Na3Sc(BO3)2 in P21/c was studied in r²SCAN, where its rms displacement along one axis at 298 K (Na) equals 0.130 Å, its rms displacement along one axis at 298 K (Sc) equals 0.078 Å, its rms displacement along one axis at 298 K (B) equals 0.081 Å and its rms displacement along one axis at 298 K (O) equals 0.110 Å.
Cu2MgSiTe3S in Cm, #8 was studied in r²SCAN + SOC (remark: The undoped crystal's own electrons and holes change the coefficient by 10 μV/K or more up to 10¹⁸ per cm³ at 900 K, and the second set's often at heavier doping and lower temperature too. Those values hang on the gap, and on giving electrons and holes the same relaxation time. r2SCAN usually makes a gap too narrow. HSE06 gives these bands a gap of 1.62 eV), where its undoped Seebeck coefficient (best conducting, 600 K) equals -54 μV/K, its undoped Seebeck coefficient (best conducting, 900 K) equals -71 μV/K, its undoped Seebeck coefficient (second, 600 K) equals -241 μV/K, its undoped Seebeck coefficient (second, 900 K) equals -244 μV/K, its undoped Seebeck coefficient (third, 600 K) equals -479 μV/K and its undoped Seebeck coefficient (third, 900 K) equals -94 μV/K.
scheelite lutetium orthoniobate was studied in r²SCAN, where its isochoric specific heat at 298 K equals 0.342 J/(g K).
Within r²SCAN, Sc2(SO3)3 in P63/m is found to have a strongest infrared line of 783 cm-1, a strongest infrared line's intensity of 4012 km/mol, a total infrared intensity of 13725 km/mol and a highest polar longitudinal frequency of 1131 cm-1.
Within r²SCAN, orthorhombic LaRu$_{2}$B$_{2}$ in Fddd, No. 70 is found to have a superconducting temperature at other mu star (0.10) of 0.75 K and a superconducting temperature at other mu star (0.16) of 0.10 K.
Within r²SCAN, monoclinic YBiO$_{4}$ in C2/c, No. 15 (T/K = 300) is found to have a cubic forces at classical thermal displacements percent of harmonic of 15, a four phonon percent of heat carrying phonons scattering of 6 and a tunnelling percent of conductivity of 9.
orthorhombic Mn$_{2}$SiSe$_{4}$ in Pnma, No. 62 was studied in r²SCAN, where its rms displacement at 298 K (Se, a) equals 0.103 Å, its rms displacement at 298 K (Se, b) equals 0.104 Å and its rms displacement at 298 K (Se, c) equals 0.094 Å.
double perovskite Sr$_{2}$LuIrO$_{6}$ (T/K = 300) was studied in r²SCAN, where its lattice thermal conductivity equals 3.9 W/(m K), its isotopically pure lattice thermal conductivity equals 3.9 W/(m K), its lattice thermal conductivity in 100 nm grains equals 2.9 W/(m K), its lattice thermal diffusivity equals 1.5 mm²/s, its isochoric heat capacity equals 2.55 MJ/(m³ K) and its heat capacity weighted anharmonic linewidth percent of frequency equals 2.4.